First-principles data

DFT (PBEsol) predicts that gallium at the tin position in a sheet of HfS6Sn2 (1 of 8 replaced) has a work function of 6.79 eV.
DFT (PBEsol) predicts that cadmium at the gallium position (site 2 of 3) in Ag3AlGa2Se6 (I-4) (1 of 4 replaced) has a substitution energy of 0.94 eV.
HSE12s predicts that iron at the copper position in Cu4Si4YZr (P4/mmm) (6.25% Fe substitution) has a density of states within about 0.4 eV of the Fermi level of 0.181 states/eV per atom, a spin polarisation near the Fermi level of -6.64 %, a net spin moment of the cell of 1.999 μB and a largest spin moment on one atom of 2.491 μB.
DFT (PBEsol) gives Br3IK2Te (Fmm2) a mean electronic relative permittivity of 3.971 and a long-wavelength refractive index (mean over directions) of 1.993.
HSE06+D3(BJ) predicts that As substituting for S in InHS (P-1) (1 in 8) (remark: doubtful: it includes the strain energy of another functional's geometry) has a substitution energy of 2.41 eV.
r2SCAN meta-GGA predicts that a neutral Ni interstitial in Ni5GaSe8 (I-4m2) (28-atom cell) has a density of states within about 0.4 eV of the Fermi level of 0.632 states/eV per atom.
DFT-LDA gives In3La2MgZn4 (C222) a density of states within about 0.4 eV of the Fermi level of 0.384 states/eV per atom.
DFT (PBEsol) predicts that Al2AsB2Ga2P5 (C2) (remark: doubtful: it relaxed to a cell whose proportions differ from the given one's by over 8%) has a hole mass (harmonic mean over directions) of 0.263 m_e and an energy of mixing from GaAlBP3 and GaAlBAs3 in the Imm2 structure of 10.23 meV/atom.
SCAN0 predicts that CuTaVO6 (P1) (remark: not the ground state) has a largest spin moment on one atom of 0.798 μB.
r2SCAN meta-GGA gives the (100) face of O2V (I4/m) (10.0-Å-thick slab) a surface energy of 0.54 J/m2.
HSE06 hybrid DFT predicts that nitrogen at the oxygen position (site 3 of 3) in BK2LiO3 (P1) (1 of 18 replaced) has a lattice constant a of 8.816 Å, a lattice constant b of 6.095 Å, a lattice constant c of 7.372 Å, a mean distance from the doped site to its nearest neighbour of 1.440 Å and a change in volume per atom of 0.832 %.
rev-vdW-DF2 gives a free-standing 2D crystal of ordered Hf0.5Zr0.5S2 (C2/c) (2-layer stack) an ionization energy of 6.62 eV.